{"compound": "HfZrSiGeO8", "space_group": "I-4", "method": "DFT-LDA", "hole effective mass mh* harmonically averaged over directions [m_e]": 1.504}
{"compound": "Ir3In", "space_group": "Pm-3m", "system": "cadmium dopant on an indium site, 1 in 8", "method": "DFT (r2SCAN)", "lattice parameter along the a axis [Å]": 3.959, "average bond length at the dopant site (12 nearest neighbors) [Å]": 2.802, "ΔV/V (per-atom volumes) [%]": -0.102}